Mo4S3Se5 (P3m1) (+0.8% (0001) biaxial strain) was studied in PBE0@PBE, where its calculated band gap E_g equals 1.56 eV.
MnFe5Se6 (P-3m1) (-1.2% (0001) biaxial strain) was studied in PBE, where its calculated band gap E_g equals 0.00 eV.
Within HSE06@PBE, rocksalt lithium bromide is found to have a calculated band gap E_g of 6.16 eV. Measurements on LiBr (Fm-3m) find a band gap of 7.95 eV (NaCl structure).
Mg2AsI (R3m) was studied in GW (G₀W₀@PBE), where its calculated band gap E_g equals 1.68 eV.
AlB2N3 (Cm) (+2.4% (001) biaxial strain) was studied in MS2, where its calculated band gap E_g equals 3.30 eV.
Within PBEsol, W2Mo2BP (P21) (+1.5% uniaxial strain parallel to [100]) is found to have a calculated band gap E_g of 0.00 eV.
Within HSE06@PBE, B6N5As (Cm) (external pressure of 12 GPa) is found to have a calculated band gap E_g of 1.25 eV.
w-boron nitride (-0.75% (0001) biaxial strain) was studied in HSE06@PBE, where its calculated band gap E_g equals 6.55 eV. In experiments on unstrained BN (phase not stated), the band gap is 6.0 eV.
alpha-cristobalite silicon(IV) oxide (P41212) (-1.2% uniaxial strain parallel to [100]) was studied in PBE0@PBE, where its calculated band gap E_g equals 8.21 eV. Experiment gives unstrained SiO2 (amorphous, fused silica) a band gap of 9.0 eV (298 K).
Sr3MgNb2O9 (P-3m1) was studied in PBEsol, where its calculated band gap E_g equals 2.73 eV.
Within r2SCAN, KScPb2O6 (Amm2) (at 8 GPa) is found to have a calculated band gap E_g of 0.16 eV.
InGa2AlP4 (P-4m2) was studied in PBEsol+D3(BJ), where its calculated band gap E_g equals 1.33 eV.